With r2SCAN+rVV10, we obtain for a Cl atom (bonded to Ta; Cl-Ta 2.29 Å; one of 2 alike) of intact adsorbed TaCl5 on monoclinic HfO₂(1̄11) fluorinated to 18.3 F atoms/nm² (adsorption density 0.76 nm⁻²) (remark: the surface is metastable, as it has a lower form; partly dissociated, with a bond stretched by over 18%; a bond of the surface opens) a z coordinate relative to the highest non-hydrogen atom of the slab without adsorbate of 2.0 Å.